compound; space group; theory; width of the energy range where the principal components of Re ε differ in sign [eV]; avg. Im ε_inter for λ from 800 to 2500 nm
tetragonal CuMg₆CoO₈; P4/mmm; r2SCAN+U; 0.84; 1.1